Calculated properties

Calculations on Co2PAs (P-6m2) with DFT-PBE yield a theoretical band gap of 0.00 eV.
With B3LYP, we obtain for CuHFCl (R3m) a theoretical band gap of 3.17 eV.
Calculations on Na₄CuPdF₈ (P1̄) with DFT-HSE06 yield a theoretical band gap of 3.47 eV.
With r²SCAN+SOC, we obtain for Ba₆AgIn (P6̄m2) (at 0.5 GPa) a theoretical band gap of 0.00 eV.
With DFT (LDA), we obtain for Ga₃Al₃PAs₅ (P3m1) a theoretical band gap of 0.76 eV.
Calculations on Fe₂RuPd (Pmmm) with DFT-r2SCAN yield a theoretical band gap of 0.00 eV.
Calculations on CaCl₂ (Fm3̄m) (+3% biaxial strain in the (001) plane) with GW (G0W0 from PBE) yield a theoretical band gap of 7.48 eV. Experiment gives unstrained CaCl2 (Pnnm) a band gap of 10.5 eV (single crystal, XPS and quantum yield).
With DFT-r2SCAN, we obtain for Pb₂HfSnO₆ (P4/mmm) a theoretical band gap of 2.98 eV.